formula  space group  functional  result
hexagonal-diamond germanium  -  HSE06 + spin-orbit coupling  undoped conductivity over relaxation time (300 K) 0.0029 ×10¹⁸ per Ω m s; undoped conductivity over relaxation time (600 K) 0.14 ×10¹⁸ per Ω m s; undoped conductivity over relaxation time (900 K) 0.77 ×10¹⁸ per Ω m s
As2Se3  P-1  r²SCAN + spin-orbit coupling  undoped conductivity over relaxation time (600 K) 7.6e-06 ×10¹⁸ per Ω m s